First-principles data

crystal; system; method; remark; result
gaseous InBr3(thf); name: tribromo(tetrahydrofuran)indium; G0W0@ωB97X-D3(BJ)//ωB97X-D3(BJ); not checked against measurements; "electron binding energy of occupied level 8, numbered downward from the highest with degenerate levels taken together 13.4 eV; electron binding energy of occupied level 9, numbered downward from the highest with degenerate levels taken together 13.7 eV; electron binding energy of occupied level 10, numbered downward from the highest with degenerate levels taken together 14.6 eV; electron binding energy of occupied level 11, numbered downward from the highest with degenerate levels taken together 15.4 eV; electron binding energy of occupied level 12, numbered downward from the highest with degenerate levels taken together 16.1 eV; electron binding energy of occupied level 13, numbered downward from the highest with degenerate levels taken together 16.2 eV"
gaseous InMe(OH)2; name: dihydroxo(methyl)indium; G0W0@ωB97X-D3(BJ)//ωB97X-D3(BJ); not checked against measurements; "electron binding energy of occupied level 8, numbered downward from the highest with degenerate levels taken together 15.9 eV; electron binding energy of occupied level 9, numbered downward from the highest with degenerate levels taken together 22.4 eV; electron binding energy of occupied level 10, numbered downward from the highest with degenerate levels taken together 24.5 eV; electron binding energy of occupied level 11, numbered downward from the highest with degenerate levels taken together 24.8 eV; electron binding energy of occupied level 12, numbered downward from the highest with degenerate levels taken together 24.9 eV; electron binding energy of occupied level 13, numbered downward from the highest with degenerate levels taken together 29.7 eV"
gaseous SnMe3(NEt2); name: (diethylamido)trimethyltin; G0W0@ωB97X-D3(BJ)//ωB97X-D3(BJ); not checked against measurements; "electron binding energy of occupied level 8, numbered downward from the highest with degenerate levels taken together 13.8 eV; electron binding energy of occupied level 9, numbered downward from the highest with degenerate levels taken together 14.1 eV; electron binding energy of occupied level 10, numbered downward from the highest with degenerate levels taken together 14.7 eV; electron binding energy of occupied level 11, numbered downward from the highest with degenerate levels taken together 15.4 eV; electron binding energy of occupied level 12, numbered downward from the highest with degenerate levels taken together 15.6 eV; electron binding energy of occupied level 13, numbered downward from the highest with degenerate levels taken together 16.1 eV"
gaseous SnMe3(NHMe); name: trimethyl(methylamido)tin; G0W0@ωB97X-D3(BJ)//ωB97X-D3(BJ); not checked against measurements; "electron binding energy of occupied level 8, numbered downward from the highest with degenerate levels taken together 15.0 eV; electron binding energy of occupied level 9, numbered downward from the highest with degenerate levels taken together 16.1 eV; electron binding energy of occupied level 10, numbered downward from the highest with degenerate levels taken together 21.1 eV; electron binding energy of occupied level 11, numbered downward from the highest with degenerate levels taken together 21.9 eV; electron binding energy of occupied level 12, numbered downward from the highest with degenerate levels taken together 22.4 eV; electron binding energy of occupied level 13, numbered downward from the highest with degenerate levels taken together 26.3 eV"
gaseous Sn(OH)2; name: dihydroxotin; G0W0@ωB97X-D3(BJ)//ωB97X-D3(BJ); not checked against measurements; electron binding energy of occupied level 8, numbered downward from the highest with degenerate levels taken together 29.9 eV
gaseous GaMe2(CF3); name: dimethyl(trifluoromethyl)gallium; G0W0@ωB97X-D3(BJ)//ωB97X-D3(BJ); not checked against measurements; "electron binding energy of occupied level 8, numbered downward from the highest with degenerate levels taken together 18.7 eV; electron binding energy of occupied level 9, numbered downward from the highest with degenerate levels taken together 19.2 eV; electron binding energy of occupied level 10, numbered downward from the highest with degenerate levels taken together 22.3 eV; electron binding energy of occupied level 11, numbered downward from the highest with degenerate levels taken together 22.5 eV; electron binding energy of occupied level 12, numbered downward from the highest with degenerate levels taken together 22.7 eV; electron binding energy of occupied level 13, numbered downward from the highest with degenerate levels taken together 26.5 eV"
gaseous InMeI2; name: diiodo(methyl)indium; G0W0@ωB97X-D3(BJ)//ωB97X-D3(BJ); not checked against measurements; "electron binding energy of occupied level 8, numbered downward from the highest with degenerate levels taken together 14.7 eV; electron binding energy of occupied level 9, numbered downward from the highest with degenerate levels taken together 20.5 eV; electron binding energy of occupied level 10, numbered downward from the highest with degenerate levels taken together 21.1 eV; electron binding energy of occupied level 11, numbered downward from the highest with degenerate levels taken together 22.3 eV; electron binding energy of occupied level 12, numbered downward from the highest with degenerate levels taken together 25.4 eV"
gaseous ZnCl(OiPr); name: chloro(isopropoxo)zinc; G0W0@ωB97X-D3(BJ)//ωB97X-D3(BJ); not checked against measurements; "electron binding energy of occupied level 8, numbered downward from the highest with degenerate levels taken together 14.2 eV; electron binding energy of occupied level 9, numbered downward from the highest with degenerate levels taken together 15.0 eV; electron binding energy of occupied level 10, numbered downward from the highest with degenerate levels taken together 15.4 eV; electron binding energy of occupied level 11, numbered downward from the highest with degenerate levels taken together 16.2 eV; electron binding energy of occupied level 12, numbered downward from the highest with degenerate levels taken together 17.9 eV; electron binding energy of occupied level 13, numbered downward from the highest with degenerate levels taken together 18.2 eV"
gaseous Sn(vinyl)2; name: divinyltin; G0W0@ωB97X-D3(BJ)//ωB97X-D3(BJ); not checked against measurements; "electron binding energy of occupied level 8, numbered downward from the highest with degenerate levels taken together 16.0 eV; electron binding energy of occupied level 9, numbered downward from the highest with degenerate levels taken together 18.5 eV; electron binding energy of occupied level 10, numbered downward from the highest with degenerate levels taken together 18.9 eV; electron binding energy of occupied level 11, numbered downward from the highest with degenerate levels taken together 23.9 eV"
gaseous SnCl(NMe2); name: chloro(dimethylamido)tin; G0W0@ωB97X-D3(BJ)//ωB97X-D3(BJ); not checked against measurements; "electron binding energy of occupied level 8, numbered downward from the highest with degenerate levels taken together 15.3 eV; electron binding energy of occupied level 9, numbered downward from the highest with degenerate levels taken together 15.6 eV; electron binding energy of occupied level 10, numbered downward from the highest with degenerate levels taken together 16.6 eV; electron binding energy of occupied level 11, numbered downward from the highest with degenerate levels taken together 20.4 eV; electron binding energy of occupied level 12, numbered downward from the highest with degenerate levels taken together 23.0 eV; electron binding energy of occupied level 13, numbered downward from the highest with degenerate levels taken together 23.9 eV"
gaseous SbF2Cl; name: chlorodifluoroantimony; G0W0@ωB97X-D3(BJ)//ωB97X-D3(BJ); not checked against measurements; "electron binding energy of occupied level 8, numbered downward from the highest with degenerate levels taken together 16.4 eV; electron binding energy of occupied level 9, numbered downward from the highest with degenerate levels taken together 19.6 eV; electron binding energy of occupied level 10, numbered downward from the highest with degenerate levels taken together 25.5 eV; electron binding energy of occupied level 11, numbered downward from the highest with degenerate levels taken together 36.3 eV"
gaseous ZnMe(NHtBu); name: (tert-butylamido)(methyl)zinc; G0W0@ωB97X-D3(BJ)//ωB97X-D3(BJ); not checked against measurements; "electron binding energy of occupied level 8, numbered downward from the highest with degenerate levels taken together 13.5 eV; electron binding energy of occupied level 9, numbered downward from the highest with degenerate levels taken together 13.7 eV; electron binding energy of occupied level 10, numbered downward from the highest with degenerate levels taken together 14.0 eV; electron binding energy of occupied level 11, numbered downward from the highest with degenerate levels taken together 15.0 eV; electron binding energy of occupied level 12, numbered downward from the highest with degenerate levels taken together 15.1 eV; electron binding energy of occupied level 13, numbered downward from the highest with degenerate levels taken together 15.6 eV"